- clean amorphous InGaZnO4 surface, O atom (bonded to C, and to Zn of the surface) of intact adsorbed acetic acid, coverage 0.86 per nm²: r2SCAN+rVV10 (remark: one small patch, and a learned potential made the glass; at best metastable, as a reacted form is lower) bond length d(O-C) 1.26 angstrom, r(O_ads–Zn_surf) 1.99 angstrom, Δz above the uppermost heavy atom of the adsorbate-free surface 0.2 angstrom
- SiO2 film on the Si(001) substrate, O atom (bonded to 2 Si at 1.62 Å with an angle of 132°; 3.8 Å from the defect's centre; 3.0 Å into the amorphous SiO2 from the interface) at a Si dangling bond (backed by three Si, a model of the Pb1 centre) with added Cl (charge 0; at the interface) in a stack: HSE06 ΔSCF (remark: atoms' shifts narrowly missed their lab check; one small model of the interface) ΔEB(O 1s) referenced to the average line position inside the a-SiO2 layer without the defect -0.34 eV
- gas-phase ion-pair formation e⁻ + Rh(MeCp)(C2H4) → Rh(C2H4)⁺ + MeCp⁻ + e⁻: B2GP-PLYP-D3(BJ)//ωB97X-D3(BJ) (remark: not checked against measurements) Eth (thermochemical, 0 K) 9.09 eV
- Si(001)-2×1 with all other surface sites capped by H, band of the Sn-Si stretch of SiH2 bonded to Cl and Sn (one mode per cell) at the reacting site after the step SiH2Cl2(g) → SiH2Cl* + Cl* (at the two atoms of one dimer (bare Si and bare Sn)), 2.4 nm² cell: rev-vdW-DF2 (remark: not checked against measurements; the product may have lower forms) infrared band strength per cell for out-of-plane polarisation 0.0 km/mol
- AuAl in P21/m, Au-Al divacancy, cell with β = 92°: RPBE + transition-state theory with r2SCAN vibrations (remark: the same calculation in r2SCAN missed its lab check on diffusion in compounds; a lower path may exist) common logarithm of the defect's diffusion coefficient, in cm²·s⁻¹, at 300 °C across (100) -7.5
- w-GaN:Gd with Gd at 8.33% of cation sites, (0001) film at +1% biaxial strain, one quasi-random Ga44Gd4N48 cell: r2SCAN (remark: the same calculation in r2SCAN+rVV10 missed its lab check) ε∞ perpendicular to c 5.72, εzz^∞ (z ∥ c) 5.79
- gaseous TiF4(AsH3): PBE0-D3(BJ) dipole moment of the molecule, μ 2.89 D, HOMO level -8.68 eV, theoretical HOMO-LUMO energy gap 6.01 eV, zero-point vibrational energy 86.7 kJ/mol, standard molar entropy at 298 K 412 J/(mol K), strongest IR band position (harmonic) 785 1/cm
- the reaction Ti(CH3NCH2)(N(CH3)2)* → Ti(N(CH3)2)* + CH3NCH2* on Si-terminated C54-TiSi2(111): harmonic transition-state theory on optB88-vdW//rev-vdW-DF2 (remark: the same calculation in rev-vdW-DF2 missed its lab check on barriers) log10 of the forward rate coefficient in s⁻¹ at 200 °C 5.1, log10 of the forward rate coefficient in s⁻¹ at 300 °C 6.4, log10 of the forward rate coefficient in s⁻¹ at 400 °C 7.3, lg(k_rev/s⁻¹) at 300 °C, site-normalised, unit coverages 3.9
- C in place of one Ni atom 5.2 Å below the ferromagnetic Ni(100) surface, C relaxes off the site: rev-vdW-DF2 C height above the topmost atoms of the clean surface -5.17 angstrom, C displacement from the ideal lattice site 1.62 angstrom, shortest C–Ni distance 1.82 angstrom, C Bader charge -0.60 e, change in the slab's magnetic moment -3.0 μB, maximum host-atom displacement 0.10 angstrom
- Ge-doped polar orthorhombic (Pca2_1) ZrO2 with Ge on 6.25% of the cation sites and uncompensated vacancies on 1.56% of the O sites, stress-free, one quasi-random Zr30Ge2O63 cell, uniform polarization reversal through the tetragonal structure: HSE06 on r2SCAN+rVV10 geometries theoretical VBM–CBM gap (at the transition state) 4.0 eV
- the gas-phase abstraction NbF5 + H → NbF4 + HF: transition-state theory with Eckart tunneling on PW6B95-D3(BJ)//ωB97X-D3(BJ) (remark: not checked against measurements) log10 k at 100 °C (high-pressure limit, k in cm³ molecule⁻¹ s⁻¹) -18.3, log10 k at 200 °C (high-pressure limit, k in cm³ molecule⁻¹ s⁻¹) -16.6, log10 k at 300 °C (high-pressure limit, k in cm³ molecule⁻¹ s⁻¹) -15.5, log10 k at 400 °C (high-pressure limit, k in cm³ molecule⁻¹ s⁻¹) -14.8
- amorphous Si3N4 with 4.3 NH2 and 4.3 NH per nm², reaction Ru(tmm)(CO)3 → RuC7H6O3(NH2)* (in which the surface's Si-N bond parts, with what it took from the surface in brackets; Ru(tmm)(CO)3 = tricarbonyl(trimethylenemethane)ruthenium), 1.16 nm² cell: ωB97M-V//r2SCAN+rVV10 (remark: r2SCAN+rVV10 missed its lab check on barriers; its edge-sharing tetrahedra may be unusually reactive; one patch of a glass that a learned potential made; the slab has a lower form) activation energy from the adsorbed state 1.72 eV, transition-state energy referenced to the reactants at infinite separation 1.00 eV
- amorphous In-Ga-Zn oxide (In:Ga:Zn = 1:1:4), 12 Ga atoms, defect-free, quenched sample 4: r2SCAN (remark: not checked against measurements; a learned potential made the glass) std dev of initial-state ΔBE(Ga 1s) over atomic sites 0.38 eV, min. Ga 1s ΔEB (initial state, vs. mean) -0.56 eV, maximum initial-state Ga 1s binding-energy shift relative to the mean over these atoms 0.77 eV
- W in Im-3m, free-standing 1.79 nm thick (110) film, 8 atomic layers: r2SCAN relaxed interlayer distance between layers 1 and 2 from the top 2.161 angstrom, relaxed interlayer distance between layers 2 and 3 from the top 2.254 angstrom, relaxed interlayer distance between layers 3 and 4 from the top 2.242 angstrom
- the reaction NH3* → NH2* + H* on Ru(0001) precovered with 5.9 NH per nm², 1.02 nm² cell: RPBE//rev-vdW-DF2 (remark: the layer rearranges into a lower form than its reference) reverse barrier referenced to the products adsorbed separately 1.37 eV
- the reaction cyclo[CH(SiI3)CHCHCHCH]* → cyclo[CH(SiI2)CHCHCHCH]* + I* on Si-terminated PtSi(011) (axes b < a < c): rev-vdW-DF2 (remark: this method missed its lab check) intrinsic activation energy of the surface step, from the adsorbed reactant 0.56 eV, TS energy vs. gas-phase reactant -1.78 eV
- ZrO2 in Pca21, In on Zr's site: r2SCAN number of singly occupied orbitals in the +1 charge state 0.0, number of singly occupied orbitals in the 0 charge state 1, number of singly occupied orbitals in the -1 charge state 0.0
- antipolar Pbca phase of Hf0.5Zr0.5O2 with 3.12% of the cations replaced by La, another 3.12% by Al and 1.56% of the O atoms removed for charge compensation, stress-free, one quasi-random Hf15Zr15LaAlO63 cell: LDA (remark: not checked against measurements) relative energy with respect to the ferroelectric Pca2_1 phase -18.5 meV per formula unit
- P* on Mo(321): optB88-vdW//rev-vdW-DF2 (remark: the same calculation in rev-vdW-DF2 missed its lab check) energy of formation from PH3(g) and H2(g) -2.58 eV
- P42/nmc tetragonal Hf0.5Zr0.5O2, Ga on 18.8% of cation sites, compensating O vacancies on 4.69% of O sites, stress-free, one quasi-random Hf13Zr13Ga6O61 cell: HSE06 (remark: not checked against measurements; the tetragonal cell is distorted, and is tetragonal only on average) theoretical VBM–CBM gap (counting any defect levels) 5.5 eV
- substitutional Si on the Hf site with a paired O vacancy at the 180° domain boundary on the (010) plane in polar Pca2₁ Hf0.5Zr0.5O2, with the tetragonal pattern reversed and the polar layers in register, which is locally Pbca, cations ordered in planes that alternate along c, charge 0, defect at (0, 0, 0) and (0.25, -0.25, -0.25) of the non-polar parent's cell, 3-fold O site, one defect per 53 Å² of wall: HSE06 on r2SCAN+rVV10 geometries (remark: not checked against measurements; the defect partly reverses its neighbours) defect binding energy at the domain wall, where positive values favor binding -0.068 eV, unsigned energy difference of the defect between the two domains 0.079 eV
- NiSi2 in Fm-3m, Zr on Ni's site: RPBE (remark: not checked against measurements) minimum principal component of the elastic dipole tensor (positive = expansive) 16.3 eV, median of the three elastic dipole tensor eigenvalues (positive when the crystal tends to expand) 20.5 eV, highest principal component of the elastic dipole tensor, P_max (positive for expansion of the host) 20.5 eV
- SiF3I adsorption on Ru/Si-terminated CsCl-type RuSi(110): optB88-vdW//rev-vdW-DF2 (remark: the same calculation in rev-vdW-DF2 missed its lab check) adsorption energy E_ads (negative = bound) -0.56 eV, E_form using HF, SiH4, HI and H2 gases as references -5.16 eV
- the gas-phase reaction InH2(NHtBu) → InH2 + NHtBu: r2SCAN-D4//PBE0-D3(BJ) (remark: not checked against measurements) bond dissociation energy at 298 K (as an enthalpy) 275.2 kJ/mol
- substrate-free HfO2 film 3 cation layers thick, cut parallel to the (110) plane of the cubic Fm-3m crystal, bare, held to its symmetry: one-shot HSE06 on r2SCAN+rVV10 orbitals and geometries (remark: this method missed its lab check; keeps its phase only while its symmetry is held; the k-mesh can miss a band edge) IP (bulk VBM, average of both sides) 6.30 eV
- clean copper (111) surface, reaction SiH3(NiPr2) → C6H16NSi* + H* (by C-H scission; SiH3(NiPr2) = (diisopropylamino)silane), 0.88 nm² cell, gas at 10 Pa: transition-state theory on optB88-vdW//r2SCAN+rVV10 (remark: r2SCAN+rVV10 missed its lab check on sticking probabilities; with estimated vibrations) log10 of the surface reaction rate constant relative to the adsorbed state, k in s⁻¹, T = 250 °C 2.9
- diamond-cubic Si (Fd-3m) with 3.12% of its atoms replaced by Bi (1.5×10²¹ cm⁻³), periodic array of neutral dopants, at the undoped r2SCAN lattice, no spin-orbit coupling: TASK on r2SCAN geometries (remark: not checked against measurements) Fermi velocity relative to that of the undoped band, corrected for supercell zone folding 1.02, unfolded spectral weight at the Fermi wave vector kF 87 %, relative Bi weight in the band's Fermi-surface states 9.2 %, percentage contribution of the replaced atom to the undoped band at the Fermi level 3.1 %
- gaseous BH2(NHMe), name: (methylamino)borane: B2GP-PLYP-D3(BJ)//ωB97X-D3(BJ) vertical ionisation energy (VIE) 10.28 eV
- NH3 adlayer on the Al/Sc-terminated Al3Sc(111) surface, 1.16 nm² cell: rev-vdW-DF2 work function at an adsorbate density of 5.2 nm⁻² 2.22 eV, Δq_Bader per adsorbate (mean, negative for electron gain) at 5.2 nm⁻² -0.12 e
- substitutional defect Se_In in an unsupported InSe sheet one monolayer thick: r2SCAN+rVV10 + spin-orbit coupling (remark: such values missed their lab check) (−1/0) level relative to the valence band maximum 0.94 eV, (−1/0) level's depth below the conduction band minimum 1.10 eV, CTL (0/-1) w.r.t. vacuum -5.30 eV, (−2/−1) level relative to the valence band maximum 2.49 eV, (−2/−1) level's depth below the conduction band minimum -0.44 eV, CTL (-1/-2) w.r.t. vacuum -3.75 eV
- amorphous MgAl2O4, reaction Al-O + H2O → Al-OH + H-O of one molecule with one Al-O bond, at one 1.83 Å bond picked for a low transition state, with the attacked Al bonded to 4 O, and the leaving O to 3 Al at angles of 112° and 131° to the bond, in the product: r2SCAN+rVV10 (remark: a learned potential made the glass; other bonds change too) q_Bader(attacked Al) 2.51 e, QTAIM charge of the leaving O atom -1.55 e, net atomic charge of the molecule's O from Bader analysis -1.47 e, Bader charge on the transferred H atom 0.66 e
- amorphous In-Ga-Zn oxide (In:Ga:Zn = 1:3:2), O atom (of a hydroxyl; neighbours Ga at 1.86 Å (which has 4 O), In at 2.13 Å (5 O); H at 0.973 Å; 0.97 Å from the defect) at interstitial H (charge +1; as a hydroxyl; nearest metals Ga at 2.3 Å, Zn at 2.7 Å, In at 2.7 Å, Ga at 2.9 Å and In at 2.9 Å), 1 eV broadening, energy scale calibrated to ZnO's measured peak: r2SCAN with a full core hole (remark: such values missed their lab check; a learned potential made the glass) onset energy of the oxygen K-edge NEXAFS spectrum at the 0.25 Mb level 534.23 eV, center of gravity of the O K-edge absorption from 528 to 548 eV 539.37 eV, oxygen K-shell absorption peak energy Ep (only peak) 537.0 eV